[LAK on r2SCAN geometries] amorphous-phase InGaZnO4, O atom (bonded to 4 Zn; 2.98 Å from the defect) at an O vacancy holding one H (charge +1; as H on metal; the missing O was bonded to 3 In and 1 Zn; nearest metals In at 2.1 Å, In at 2.3 Å, In at 2.4 Å, Zn at 2.4 Å and Zn at 3.0 Å) (remark: such values missed their lab check; a learned potential made the glass): ¹⁷O quadrupole coupling constant (C_Q) = 3.34 MHz